| crystal | case | theory | remark | minimum bond distance r_min(N–Si) [angstrom] | largest bonded N–Si distance [angstrom] | N–Zr bond length to the adsorbate [angstrom] |
|---|---|---|---|---|---|---|
| pristine β-Si3N4(10-10) | surface N atom (bonded to 3 Si, and to Zr of the adsorbate; 0.3 Å below the adsorbate-free surface's top heavy atom) beside reacted ZrCl4 (split into Cl2Zr (on N and Si) and 2 × Cl (on Si)), coverage 0.76 per nm² | r2SCAN+rVV10 | other products may be lower | 1.73 | 1.78 | 2.43 |